When the Co-Ni-Fe compound CoNiFe6 in Cmmm is calculated with DFT (r2SCAN), the density of states N(E) averaged over approximately EF ± 0.2 eV is 0.596 states/eV per atom, the spin polarization around the Fermi energy is -55.92 % and the maximum atom-resolved spin moment is 2.854 μB.

When Hg1 S1 Se1 Zn1 in P3m1 (ε_biax = -4.5% in the (10-10) plane, all other strains zero) is calculated with DFT-PBEsol, the mean distance to the closest neighbouring atom is 2.338 Å, the minimum first-shell distance around Hg is 2.467 Å and the longest Hg bond length in the first coordination shell is 2.546 Å.

When the Fe-Co-Pb compound Fe14CoPb in Cmmm (in the Fe14CoGa lattice) is calculated with DFT-PBEsol, the net magnetic moment μ is 2.05 μB per atom.

When the Zr-Pt-Sn compound Zr6PtSn in Pm-3 is calculated with WC, the mean atomic volume is 20.4 Å^3/atom.